Simulation summary

r2SCAN+rVV10 predicts that triclinic C₁₄H₁₆N₂O₃ in P-1 has an electrons per atom (filled shells, N 2p) of 3.2 and a band centre from the valence band top (filled shells, N 2p) of -4.94 eV.
r2SCAN predicts that rhombohedral Sc-Rh-Cu-Ga compound Sc₄Rh₂CuGa in R-3m has an electrons per atom (filled shells, Sc 3d) of 1.8, a band centre from the Fermi level (filled shells, Sc 3d) of -2.23 eV, an electrons per atom (filled shells, Rh 4d) of 8.4, a band centre from the Fermi level (filled shells, Rh 4d) of -2.74 eV, an electrons per atom (filled shells, Cu 3d) of 9.7 and a band centre from the Fermi level (filled shells, Cu 3d) of -3.37 eV.
r2SCAN predicts that ZnRh5S8 in F-43m has an electrons per atom (filled shells, Zn 3d) of 10, a band centre from the valence band top (filled shells, Zn 3d) of -7.23 eV, an electrons per atom (filled shells, Rh 4d) of 7.8, a band centre from the valence band top (filled shells, Rh 4d) of -2.82 eV, an electrons per atom (filled shells, S 3p) of 4.5 and a band centre from the valence band top (filled shells, S 3p) of -4.08 eV.
r2SCAN gives rhombohedral Sc-Rh-In compound Sc₃Rh₄In in R-3m an electrons per atom (filled shells, Sc 3d) of 1.8, a band centre from the Fermi level (filled shells, Sc 3d) of -2.74 eV, an electrons per atom (filled shells, Rh 4d) of 8.4, a band centre from the Fermi level (filled shells, Rh 4d) of -2.85 eV, an electrons per atom (filled shells, In 5s) of 1.2 and a band centre from the Fermi level (filled shells, In 5s) of -6.67 eV.
r2SCAN+U gives rhombohedral FeAl(BO₃)₂ in R-3 an electrons per atom (filled shells, O 2p) of 5.0 and a band centre from the valence band top (filled shells, O 2p) of -3.12 eV.
r2SCAN+rVV10 predicts that trigonal Cs₃Sr₂SnBr₉ (cesium strontium tin bromide) in P-3m1 has an electrons per atom (filled shells, Cs 5p) of 6.0, a band centre from the valence band top (filled shells, Cs 5p) of -7.87 eV, an electrons per atom (filled shells, Sn 5s) of 2.0, a band centre from the valence band top (filled shells, Sn 5s) of -4.52 eV, an electrons per atom (filled shells, Sn 5p) of 1.4 and an electrons per atom (filled shells, Br 4p) of 5.7.
r2SCAN+rVV10 gives Cs3CdBr6 in Cmc21 an electrons per atom (filled shells, Cs 5p) of 6.0, a band centre from the Fermi level (filled shells, Cs 5p) of -7.91 eV, an electrons per atom (filled shells, Cd 4d) of 10, a band centre from the Fermi level (filled shells, Cd 4d) of -8.07 eV, an electrons per atom (filled shells, Br 4p) of 5.6 and a band centre from the Fermi level (filled shells, Br 4p) of -2.17 eV.
r2SCAN gives orthorhombic CaIn₂O₄ (calcium indium oxide) in Pnma an electrons per atom (filled shells, In 5s) of 0.6, a band centre from the valence band top (filled shells, In 5s) of -4.47 eV, an electrons per atom (filled shells, In 5p) of 0.7, a band centre from the valence band top (filled shells, In 5p) of -2.71 eV, an electrons per atom (filled shells, O 2p) of 5.1 and a band centre from the valence band top (filled shells, O 2p) of -1.72 eV.